DFT results

compound & space group & case & method & remark & result \\
\hline
amorphous In-Ga-Zn-O (In:Ga:Zn = 5:1:6) & - & O atom (bonded to 1 Ga and 2 Zn; 3.28 Å from the defect) at an O vacancy (charge 0; the missing O was bonded to 1 In and 3 Zn; nearest metals In at 1.8 Å, Zn at 1.9 Å, Zn at 2.1 Å, Zn at 2.7 Å and Zn at 3.7 Å) & HSE06 on r²SCAN geometries & such values missed their lab check; a learned potential made the glass & NQCC C_Q for ¹⁷O 5.10 MHz \\
quartz (silica) & P3221, trigonal & tin at the silicon position neighboring sulfur at the oxygen position, most stable geometry for each charge state & DD-r²SCAN & not checked against measurements & relaxation volume at charge +1, Fermi level at the top of the valence band 23.5 Å3; relaxation volume in charge state +1 with the Fermi level at the conduction band minimum 44.1 Å3 \\
sinoite (disilicon dinitride oxide) & - & fluorine at the oxygen position neighboring aluminum at the silicon position, charge -1, spin 1/2, about C1 symmetry, nucleus: Al with 3 N at 1.83 to 1.87 Å and 1 F at 1.84 Å, part of the defect, 2.86 Å from the atom with the most spin & PBEsol on HSE06 geometries & this charge is never the stable one; the isotropic part lacks core polarization & a_iso(²⁷Al) 72.2 MHz; b(²⁷Al) = (A_∥ − A_iso)/2 8.24 MHz \\
initially bare amorphous InGaZnO4, then modified (O replaced by 2 F: 3.4 per nm²) & - & recoil ejection of GaF from the surface, kick along the outward normal to the group GaF as a whole with ligands that it shared with its neighbours, which has 2 Ga-O, 2 Ga-F and 1 F-Zn bonds to the surface and whose Ga lies 1.52 Å below the highest atom, 1.16 nm² cell at 0 K & PBEsol on r²SCAN geometries & not checked against measurements; a learned potential made the glass & unrelaxed removal energy of neutral GaF (all atoms fixed) 9.40 eV \\
GaN(10-10) slab with a single H adsorbed on every top-layer N and a single NH2 on every top-layer Ga & - & band of the symmetric C-H stretch of CH3 bonded to Si (3 modes per cell) at the reacting site after the step N-H* + SiMe3(NMe2) → N-SiMe3* + HNMe2, cell area 1.0 nm² & r²SCAN+rVV10 & not checked against measurements; the product may have lower forms & out-of-plane IR intensity per cell 4.1 km/mol \\
amorphous Ga-Zn oxide (Ga:Zn = 5:1) & - & O atom (bonded to 3 Ga; to 4 Ga without the defect; 1.37 Å from the defect) at an O vacancy with one H 3.9 Å away (charge +1; as H on metal; the missing O was bonded to 3 Ga; the metals nearest to the vacant site are Ga at 1.8 Å, Ga at 2.1 Å, Ga at 2.4 Å, Ga at 2.9 Å and Ga at 3.2 Å) & r2SCAN & not checked against measurements; a learned potential made the glass; without the cell's charged background, about 0.2 eV higher per unit of positive charge; with the core hole its sign may differ & initial-state O 1s core-level binding energy shift relative to the O average in the defect-free film 0.63 eV; initial-state contribution to the O 1s binding energy shift, referenced to the same atom with no defect present 0.80 eV \\
amorphous SiO2 on amorphous InGaZnO4 (model 2) & - & Zn atom (bonded to 4 O at 1.97 to 2.18 Å; 4.5 Å from the defect's centre; 0.9 Å into the amorphous InGaZnO4 from the interface) at an O vacancy with 2 N in place of 2 O beside it (charge +6; 4.0 Å into the amorphous InGaZnO4 from the interface) in a stack & r²SCAN ΔSCF on HSE06 geometries & atoms' shifts narrowly missed their lab check; one small model of the interface; includes a wider rearrangement of the stack; an unsure alignment; atoms move off their sites; the defect has rebonded away from its first site & Zn 2p binding energy shift relative to the average inside the defect-free amorphous InGaZnO4 2.02 eV \\
pristine Mo(110) after an uptake of 7.2 Cl atoms nm⁻² & - & recoil ejection of MoCl from the surface, MoCl incl. shared ligands, outward surface-normal kick, 10 Mo-Mo, 1 Mo-Cl, 2 Cl-Mo surface bonds, Mo 1.90 Å below the top atom, 0.84 nm² cell, 0 K & r2SCAN & - & mean partial charge from Bader analysis on the chlorine attached to it before momentum transfer -0.58 e; mean partial charge from Bader analysis on the molybdenum attached to it before momentum transfer 0.16 e \\
Pd substituting for one Si atom at a depth of 0.5 Å in Si/Ti-terminated C54-TiSi2(131) & - & lattice constants ordered a < b < c & rev-vdW-DF2 & this method missed its lab check on pure metals & energy to replace one silicon atom with palladium using the elemental solids as reservoirs -0.11 eV; energy of the impurity at this site relative to the same kind of site 4.6 Å deep (negative means more stable here) -1.24 eV \\
silicon (100) surface in the 2×1 reconstruction with one hydrogen atom bonded to each dimer atom & - & Cu atom (in C5H12CuNO; bonded to O and N, and to 2 Si of the surface) of the adsorbed product of the step Si-H* + Cu(dmap)2 → Si-Cu(dmap)* + Hdmap (dmap = 1-dimethylamino-2-propoxo), surface coverage 0.85 nm⁻² & r²SCAN ΔSCF on r²SCAN+rVV10 geometries & its lab check passed, but had no case like this; its calibration, in a metal, may not carry over; the product may have lower forms; less sure for a transition metal in a compound & Cu 2p3/2 core ionization energy (relative to the vacuum level of the surface with no adsorbate, calibrated using one experimental peak) 937.58 eV \\
aqueous cleavage of the Si-O bond of Si(OSiH3)2(O⁻)-OSiH3 (a cluster model of SiO2 in an alkali) by H3PO4 & - & 3 added explicit waters, c(etchant) = 1 mol/L, along the associative path & PBE0-D3(BJ)/SMD//B3LYP-D4 & this method missed its lab check; the change with temperature is unreliable & lg(k/s⁻¹) per bond from Eyring theory at 80 °C and c(etchant) = 1 mol/L 3.9; lg(k/s⁻¹) per bond from Eyring theory at 160 °C and c(etchant) = 1 mol/L 5.4 \\
clean wurtzite ZnO(10-10) & - & surface Zn atom (bonded to 2 O, and to 2 F of the adsorbate; level with the adsorbate-free surface's top heavy atom) beside the adsorbed product of the step WF5* → WF4* + F* (earlier: WF6 dissociates at its bond to F), surface coverage 0.75 nm⁻² & r²SCAN on r²SCAN+rVV10 geometries & the product may have lower forms & ground-state Bader charge of Zn 1.36 e; atoms-in-molecules (AIM) charge on Zn with the core vacancy present and its charge counted 1.95 e \\
bare Si0.5Ge0.5(100), with buckled dimers (p(2×2)) & - & C atom (in CH3; bonded to 3 H, and to Si of the surface) of reacted GaMe3 (split into C2H6Ga (on Ge) and CH3 (on Si)), coverage 0.82 per nm² & r²SCAN+rVV10 & one random arrangement of the alloy; other products may be lower & bond distance R(C–H) 1.09 Å; length of the C-Si bond to the substrate 1.88 Å; z coordinate relative to the highest non-hydrogen atom of the slab without adsorbate 1.4 Å \\
Si52N56H16 model of Si-rich a-SiN:H with 13% hydrogen content & - & reaction Si-H + HBr → Si-Br + H2 of one molecule with one Si-H bond, at one 1.5 Å bond picked for a low transition state and for a low product, with the attacked Si bonded to 1 H, 2 N and 1 Si, and the leaving H to 1 Si & r²SCAN on r²SCAN+rVV10 geometries & not checked against measurements; the glass is a bond-switching model & energy of the pre-reaction complex relative to the gas-phase molecule and the bare glass 0.03 eV \\
aqueous [InI2(H2O)4]⁺ & - & distorted octahedral, singlet & B3LYP-D4/C-PCM with no outer waters & - & harmonic wavenumber of the highest-frequency mode 3795 cm^-1 \\
cubic ordered AlSb0.125As0.875 & F-43m, cubic & gold interstitial, ordered phase of the alloy & HSE06 & - & d_NN(Au–Al) at q = +1 2.51 Å; d_NN(Au–Al) at q = -1 2.51 Å \\
amorphous In-Ga-Zn-O (In:Ga:Zn = 1:4:1) & - & Ga atom (bonded to 5 O at 1.85 to 2.26 Å), defect-free, melt-quenched sample 3 & r2SCAN & such values missed their lab check; a learned potential made the glass & ⁷¹Ga C_Q -17.8 MHz; quadrupolar asymmetry 0.41 \\
cubic boron nitride (BN) & F-43m, cubic & boron self-interstitial, total spin moment of 1 μB in the 0 charge state and 0 μB in the -1 charge state & HSE06 & such energies were too low in their lab check & vertical emission energy for radiative electron capture at charge state 0 0.82 eV; Franck-Condon photoionization energy for electron release from charge -1 1.83 eV; vertical luminescence energy for valence-band hole capture, initial defect charge -1 3.96 eV; vertical optical ionization energy, hole to the valence band, initial charge state 0 4.97 eV \\
hexagonal vanadium aluminum carbide (V2AlC) & P63/mmc, hexagonal & platinum at the carbon position & RPBE on r²SCAN geometries & not checked against measurements & solution energy of Pt relative to bulk Pt and diamond 5.11 eV \\
β-Si3N4(0001) at surface densities of 6.0 Cl nm⁻² and 6.0 NH nm⁻² & - & etch step (*N)2(*NH)SiCl + HF(g) + H2O(g) → (*N)2(*NH)SiF + HCl(g) + H2O(g) (HF replacing Cl, with H2O as the proton's relay), 1.50 nm² surface cell & HSE06-D3(BJ)//r²SCAN+rVV10 & one edge is a state of the slab's back & theoretical energy gap E_g of the thin slab with its surface states prior to the reaction 4.97 eV; slab valence band maximum (VBM) including surface states, relative to vacuum, before reaction -7.06 eV; lowest unoccupied level of the slab relative to the vacuum level before reaction -2.09 eV; theoretical electronic band gap of the thin slab in the transition structure, with surface states included 4.97 eV; theoretical post-step slab gap (thin slab, incl. surface states, free of gaseous products) 4.97 eV; top of the slab's occupied states relative to vacuum at the end of the step, with any evolved gas removed -7.06 eV \\
IrO2 & P42/mnm & Mg on Ir's site & r2SCAN & not checked against measurements & dissolution energy of Mg with elemental bulk Mg and Ir as reference states -3.88 eV \\
Ti(CH3)2Cp adsorbed on Si/Ti-terminated Ti5Si3(0001) & - & - & r²SCAN+rVV10//rev-vdW-DF2 & the same calculation in rev-vdW-DF2 missed its lab check; run without spin, with rev-vdW-DF2's change with spin added; the program warned about an electronic state & energy of formation from Ti(s), CH4(g) and H2(g) 3.95 eV \\
O3 adsorbed on O-precovered Ir(211) with 9.1 O atoms per nm² & - & surface cell area 1.09 nm² & rev-vdW-DF2 & the layer rearranges into a higher form than its reference, and a lower one may exist; an adsorbed state may be short-lived; it may split as it lands; the layer has a lower arrangement that the search missed; the search may have missed a lower arrangement of the layer & nearest surface Ir distance from adsorbate O 1.93 Å; longest oxygen-oxygen bond length in the adsorbate 1.52 Å \\
N2 adsorbed on the (0001) surface of Ru precovered with 3.1 Me-amd per nm² & - & 1.59 nm² cell, Me-amd: N,N'-dimethylacetamidinate & RPBE//rev-vdW-DF2 & the same calculation in rev-vdW-DF2 missed its lab check on clean surfaces & E_ad (negative = bound) 0.13 eV \\
trigonal ditungsten carbide (W2C) & P-31m, trigonal & vacancy-mediated tin diffusion, substitutional on the W site, paired with V_W & optB86b-vdW on r²SCAN geometries & the same calculation in r2SCAN missed its lab check & activation energy for diffusion with a frozen-in vacancy concentration 2.29 eV \\
aluminum nitride (AlN) & - & titanium at the aluminum position neighboring beryllium at the aluminum position, charge -1, spin 1/2, about Cs symmetry, nucleus: Al with 4 N at 1.85 to 1.92 Å, 3.07 Å from the atom with the most spin, mean of 2 alike & HSE06 & the isotropic part lacks core polarization & a_iso(²⁷Al) 4.42 MHz; b(²⁷Al) = (A_∥ − A_iso)/2 0.93 MHz \\
interstitial H in amorphous In2O3 (in cells of 150 atoms) & - & - & HISS & a learned potential made the glass; not checked against measurements; some of its traps are shallow in r2SCAN, and may ionise in a larger cell & standard deviation of the (+1/-1) charge transition level over sites 0.30 eV; spread (1σ) of the +1/-1 defect transition level over sites, once any downhill hop has occurred in each charge state 0.29 eV \\
Mo3Al & Pm-3n & dissolved Pt, rich limits set by the pure elements or spontaneous vacancies, ignoring other compounds & PBEsol on r²SCAN geometries & the same calculation in r2SCAN missed its lab check; this route is in doubt & equilibrium activation energy for diffusion by the Mo vacancy mechanism, relative to its most stable site (Mo-rich limit) 6.50 eV; activation energy for Mo-vacancy-mediated diffusion at equilibrium under Al-rich conditions, referenced to the most stable site 5.48 eV \\
monoclinic hafnium oxide & P21/c, monoclinic & yttrium at the hafnium position neighboring tungsten at the hafnium position, most stable geometry for each charge state & HSE06 & not checked against measurements & charge-state transition level (0/-1) referenced to the VBM 3.71 eV; pressure coefficient of ε(0/-1) − E_V 14 meV/GPa; linear pressure coefficient of E_CBM − ε(0/-1) -14 meV/GPa \\
α-Al2O3 & R-3c & C on Al's site next to a vacancy of Al, charge 0, spin 1, about C1 symmetry, nucleus: O with 3 Al at 1.87 to 1.94 Å, 9.36 Å from the atom with the most spin & r²SCAN on HSE06 geometries & the ground state is unsure; in a test radical the isotropic part was over 25% off the all-electron value & ¹⁷O A_iso -43.8 MHz; anisotropic ¹⁷O hyperfine coupling constant b (A∥ = a + 2b) -53.2 MHz \\
hydroxylated monoclinic ZrO2(001) surface bearing 7.5 bridging OH/nm², after 7.5 OH/nm² were substituted by Br & - & reaction OH(surface) + 1/2 Br2(g) → Br(surface) + 1/2 O2(g) + 1/2 H2(g), 1.07 nm² surface cell & r²SCAN+rVV10 & not checked against measurements & average reaction energy from zero to this coverage 2.05 eV \\
hexagonal La2O3, clean (0001) surface & - & ordered monolayer of the thiol C10H5F17S (R-SH → RS* + H*, R = 1H,1H,2H,2H-perfluorodecyl, H* on a surface anion), molecular coverage 2.99 nm⁻², 2 per periodic cell & rev-vdW-DF2 & this kind of calculation missed its lab check; such tilts were far too large; includes a rearrangement of the surface & average tilt of the tails away from the perpendicular to the surface 40 deg \\